{"formula": "amorphous mixed oxide of indium, gallium and zinc in the atomic proportions 2:1:3", "case": "Zn atom (bonded to 4 O; to 5 O without the defect; 2.04 Å from the defect) at an O vacancy (charge 0; the missing O was bonded to 1 In and 3 Zn; nearest metals In at 1.4 Å, Zn at 1.9 Å, Zn at 2.0 Å, Zn at 2.2 Å and Zn at 3.2 Å)", "xc": "r2SCAN", "remark": "such values missed their lab check; a learned potential made the glass", "C_Q(⁶⁷Zn) [MHz]": 22.7, "quadrupolar asymmetry parameter ηQ": 0.13}